Simulation summary

compound	system	functional	remark	energy of the singlet relative to the quintet [kJ/mol]
gaseous Co(CH3NC(CH2)NCH3)(Me-amd)	Me-amd: N,N'-dimethylacetamidinate	ωB97M-V//ωB97X-D3(BJ)	the singlet is spin-contaminated, so the true gap may be twice this; a ground state's spin is unsure	23.2